Within HSE06, the Si$_\text{N}$ defect in hexagonal gallium nitride (charge 0, spin 1/2, about C1 symmetry, nucleus: Ga with 4 N at 1.93 to 1.95 Å, 4.99 Å from the atom with the most spin) (remark: the isotropic part lacks core polarization) is found to have a Fermi contact term for ⁶⁹Ga of 22.7 MHz and a b(⁶⁹Ga) (axial hf term, A∥ = a + 2b) of 3.50 MHz.
Within r²SCAN-D4//ωB97X-D3(BJ), the gas-phase dissociation BH2F → BHF + H (remark: not checked against measurements) is found to have a bond dissociation energy at 0 K of 4.23 eV.
interstitial H near the pseudomorphic Al$_{0.25}$Ga$_{0.75}$N/GaN(0001) interface (2.5 Å inside GaN from interface 2, where its N face (000$\bar{1}$) meets Al$_{0.25}$Ga$_{0.75}$N, charge +1 geometry bonded to 1 N, charge -1 geometry bonded to 3 Ga) was studied in r2SCAN (remark: one site in one model; the same calculation in HSE06 missed its lab check), where its (+1/-1) charge transition level above the VBM of GaN equals 2.25 eV.
Within RPBE//rev-vdW-DF2, the reaction Al(N(CH3)2)(Cp)* → Al(Cp)* + N(CH3)2* on Al/Rh-terminated RhAl(110) (remark: this method puts whole depositions too far uphill) is found to have an energy of reaction with all species adsorbed separately of -0.17 eV.
the dissociation of adsorbed IrF into adsorbed Ir and F on Ir(211) with 16.4 preadsorbed B atoms per nm² (lateral cell area: 1.09 nm²) was studied in optB88-vdW//rev-vdW-DF2 (remark: the same calculation in rev-vdW-DF2 missed its lab check on clean surfaces' barriers; the surface itself rearranges; an adsorbed state may be short-lived; the saddle has no imaginary mode on a rigid slab), where its E$_{TS}$ − E(separately adsorbed products) equals 1.40 eV.
The Ta$_\text{Si}$ defect in beta-silicon nitride (spin-polarized, total moment 0 μB at charge state -1 and 1 μB at charge state -2) was studied in HISS (remark: the spin is unsure; such values missed their lab check), where its vertical optical emission energy, conduction band to defect, charge -1 before capture equals 0.14 eV, its vertical optical transition energy for electron ionization at q = -2 equals 1.76 eV, its vertical emission energy for radiative capture of a hole by the defect in charge state -2 equals 4.86 eV and its vertical absorption energy for exciting a valence band electron to the defect at charge -1 equals 6.48 eV.
Within HSE06 ΔSCF on r²SCAN geometries, a Ga atom (neighbours O at 1.82, 1.82, 1.86 and 1.87 Å; nearest metal Zn at 3.05 Å; 2.47 Å from the defect) at interstitial H (charge +1; as a hydroxyl; nearest metals Ga at 2.5 Å, Zn at 2.5 Å, Zn at 2.5 Å, Zn at 2.6 Å and Ga at 3.0 Å) in non-crystalline InGaZnO$_4$ (remark: not checked against measurements; a learned potential made the glass; without the cell's charged background, about 0.2 eV higher per unit of positive charge) is found to have a Ga 2p BE shift vs. mean Ga BE of the defect-free film of 0.38 eV.
a freestanding (100)-oriented antipolar Pbca Hf$_{0.5}$Zr$_{0.5}$O$_2$ thin film with a thickness of 6 cation layers (indexed with a = 10.0 Å, b = 5.2 Å, c = 5.1 Å, alternating Hf/Zr planes, +1.5% in-plane biaxial strain, unpassivated) was studied in r²SCAN+rVV10 (remark: not checked against measurements; the k-mesh can miss a band edge), where its ionisation potential averaged over the two faces equals 7.41 eV, its χ (mean of both faces) equals 3.36 eV and its calculated band gap (counting any surface states) equals 4.05 eV.
Within transition-state theory on ωB97M-V//r²SCAN+rVV10, the reaction NH2* + butanal → N=C4H8* + H2O on AlN(0001), with NH2 on three in four of the top Al atoms and NH3 on the rest (1.00 nm² cell, gas at 10 Pa) (remark: r2SCAN+rVV10 missed its lab check on sticking probabilities; a higher saddle may lie on the way; a lower path may exist; a lower, reacted state exists; other bonds change too; the polar slab has an unscreened field; with estimated vibrations) is found to have a log₁₀ of the net reaction rate per surface site (s⁻¹) at 150 °C, side reactions ignored of -22.0, a log₁₀ of the net reaction rate per surface site (s⁻¹) at 250 °C, side reactions ignored of -18.1, a log₁₀ of the net reaction rate per surface site (s⁻¹) at 350 °C, side reactions ignored of -15.4 and a log₁₀ of the net reaction rate per surface site (s⁻¹) at 450 °C, side reactions ignored of -13.5.
the reaction 5 Al(CH3CH(CH2)CH3)3(g) + ScCp2Cl(g) → Al3Sc(s) + AlCp(g) + AlCl(g) + CpH(g) + 15 CH3C(CH2)CH3(g) + 7 H2(g) was studied in ωB97M(2) with measured sublimation enthalpies and rev-vdW-DF2's formation energy of the solid (remark: the same calculation in ωB97M-V missed its lab check), where its reaction enthalpy at 298 K equals 13.82 eV.
the breaking of the V-O bond in a cluster model of V$_2$O$_5$, VO(OH)$_2$-OVO(OH)$_2$, on reaction with H$_3$PO$_4$ in the aqueous phase (3 additional explicit water molecules, 1 M etchant, pathway in which the metal first binds the incoming group) was studied in r²SCAN-D4/SMD//B3LYP-D4 (remark: this method missed its lab check; the metal has fewer neighbors than in many solids, so may react far more easily than its film; the metal may hold too few waters; ωB97M-V's barriers on metals are below measured ones; forms with a further bridge, which can be much lower, were left out), where its maximum Gibbs energy rise from the reactants or any minimum to a later transition state at 25 °C equals 51.9 kJ mol⁻¹ and its log10 of the Eyring rate constant per bond (s⁻¹) at 25 °C and 1 M etchant equals 3.7.
Within PBE0-D3(BJ), the gas-phase reaction SiH2Br2 + NH3 → SiHBr2(NH2) + H2 is found to have a ΔH$_{rxn}$ at 298 K of -51.9 kJ mol⁻¹ and a reaction entropy ΔS$_r$ (298 K, 1 bar) of -15 J/(mol K).